First-principles data

compound; symmetry; system; method; result
Sn3Te2I2; C2/m; -; OFR2; energy of formation -0.43 eV/atom
B4 V1 Zr1; P6/mmm, no. 191; (1,1) superlattice; LDA (VWN); calculated band gap 0.00 eV
Al3 As1 Ga1 P3; Pm, no. 6; -; GW (G0W0@HSE06); calculated band gap 2.49 eV
CaMg5As4; P-3m1; -1.5% biaxial strain in the (10-10) plane; optB88-vdW; "energy relative to the unstrained cell 2.843 meV/atom; mean in-plane stress, positive in tension -1.518 GPa"
Cd2 Mg2 S1 Se3; P3m1, no. 156; -; hybrid DFT (HSE06); "lattice constant a 4.244 Å; lattice constant c 13.73 Å; density 4.206 g/cm³; mean distance to the nearest neighbour 2.560 Å"
B2 N1 P1; P-4m2, no. 115; (110) biaxial strain, ε = -3%; DFT (r2SCAN); strain normal to the (110) plane 1.286 %
ZnC4H4Se4; C2, no. 5; -; DFT (r2SCAN); "density 2.941 g/cm³; mean distance to the nearest neighbour 1.487 Å; lattice constant a 9.478 Å; lattice constant b 7.651 Å; lattice constant c 7.814 Å; β of the conventional cell 120.3 °"
Cu2GeS2Se; Imm2; -; DFT (r2SCAN); density of states within about 0.2 eV of the Fermi level 0.040 states/eV per atom